compound; space group; system; method; remark; substitution energy [eV]
ZnCu₇; Fm-3m, cubic; gold dopant on a zinc site, 1 in 4; DFT (PBEsol); doubtful; 0.2
Ti₅Te₄; I4/m, tetragonal; bromine dopant on a tellurium site, 1 in 12; DFT (PBEsol); -; 0.3